DFT results

Within r²SCAN+rVV10, 1L-InSe on polar 1L-Ga2Te3 (α-In2Se3 type) (1×1-on-1×1 heterostructure, misfit strain in the polar layer, its tetrahedral side in contact, its dipole directed toward InSe) (remark: not checked against measurements; rough, as the gap is nearly or fully closed) is found to have a ΔE_C (InSe − polar layer) of -0.099 eV and an InSe CBM referenced to the vacuum level on the polar-layer side of -5.035 eV.